Calculated properties

La5Se4S (I4/mmm), (110) slab, 12.0 Å thick by HSE → density of electronic states g(E) within roughly 0.2 eV on either side of the Fermi level 0.470 states/eV per atom